Calculated properties

## (010) MgRhIr2O8 surface (Immm)
r2SCAN meta-GGA results
surface energy: 1.01 J/m²